a SnS2-supported ZrSSe layer (Se-Zr-S bottom to top) under the AbC AbC → AbC BcA sliding transition (sites lettered from the bottom, anions in capitals, strained to a common lattice) was studied in rev-vdW-DF2 (remark: not checked against measurements; sensitive to the choice of valence shells), where its interlayer binding energy per unit area in AbC AbC stacking equals 19.20 meV Å⁻², its barrier for layer sliding away from the AbC AbC registry equals 28.96 meV per unit cell, its area-normalized sliding barrier from AbC AbC stacking equals 2.450 meV Å⁻², its ΔE_slide out of AbC BcA stacking equals 8.21 meV per unit cell and its peak interlayer shear stress out of AbC AbC stacking equals 500 MPa.
A Na_{Mg}-Na_{Mg} pair in periclase (MgO) (charge -1, spin 1/2, about C2v symmetry, nucleus: Mg with 6 O at 2.07 to 2.19 Å, 2.19 Å from the atom with the most spin, mean of 2 alike) was studied in DD-PBE0 on HSE06 geometries (remark: HSE06, which gave the structure, may spread the hole too far), where its ²⁵Mg quadrupolar coupling constant CQ equals 4.76 MHz and its ∫(ρ↑ − ρ↓) dV over the atom's Voronoi cell equals -0.004 electrons.
Within GGA-PBEsol, the Co_{i} defect in cubic Y2O3 [Ia-3, #206] (in the lowest form on its migration path) (remark: the supercell may bias an open shell's anisotropy; not checked against measurements) is found to have a lowest eigenvalue of the elastic dipole tensor in charge state +1, with the Fermi level at the VBM (positive for lattice expansion) of 2.0 eV, a second-largest principal value of the elastic dipole tensor Pij at q = +1 with the Fermi level at the valence band edge (positive sign for expansion) of 2.0 eV and a maximum principal elastic dipole, charge +1, EF − E_VBM = 0 (positive for expansion) of 7.1 eV.
NiCp(NO) adsorbed on Al/Ni-terminated NiAl(110) precovered with 12.8 Al per nm² (0.94 nm² cell) was studied in r²SCAN+rVV10//rev-vdW-DF2 (remark: the same calculation in rev-vdW-DF2 missed its lab check on clean surfaces; the surface itself rearranges), where its adsorption energy ΔE_ads (exothermic negative) equals -3.45 eV.
Within r²SCAN, a Zn atom (bonded to 4 O; 3.65 Å from the defect) at an O vacancy (charge 0; the missing O was bonded to 2 Ga and 2 Zn; nearest metals Ga at 1.5 Å, Zn at 1.5 Å, Ga at 1.9 Å, Zn at 2.9 Å and Ga at 3.5 Å) in amorphous gallium zinc oxide with an atomic Ga:Zn ratio of 1:2 (remark: such values missed their lab check; a learned potential made the glass) is found to have a QCC C_Q for Zn-67 of -24.5 MHz and a η (EFG) of 0.82.
polar o-Hf0.5Zr0.5O2 co-doped on the cation sublattice with Al (6.25%) and W (3.12%) (stress-free, one quasi-random Zr15Hf14Al2WO64 cell, lowest unconstrained path found for polarization reversal in 32 formula units) was studied in HSE06 on r²SCAN+rVV10 geometries (remark: not checked against measurements; may be too low; the saddle is unconfirmed), where its ferroelectric switching barrier equals 7.0 meV per formula unit.
gaseous CFClI (name: chlorofluoroiodomethyl radical) was studied in binary-encounter-Bethe (BEB) theory on G0W0 levels//ωB97X-D3(BJ) (remark: not checked against measurements), where its total ionisation cross section σ_ion for 70 eV electrons equals 11.1 Å², its total ionisation cross section σ_ion for 100 eV electrons equals 10.7 Å², its total ionisation cross section σ_ion for 200 eV electrons equals 8.44 Å², its total ionisation cross section σ_ion for 500 eV electrons equals 4.93 Å² and its total ionisation cross section σ_ion for 1000 eV electrons equals 2.99 Å².
Within HSE, an O vacancy in the near-interface region of amorphous Al2O3 on (001)-oriented bixbyite In2O3 (5.1 Å into the amorphous Al2O3 from interface 2, at a site bonded to 3 Al) (remark: one site in one model; one charge is only metastable; a nearby site is lower; a lower state of another sort isn't counted; the defect moves or rebonds away from this site; a lower structure may be missing; this method missed its lab check) is found to have an Et − Ev (+2/0), a-Al2O3 of 3.87 eV and a (+2/0) charge transition level below the CBM of amorphous Al2O3 of 1.56 eV.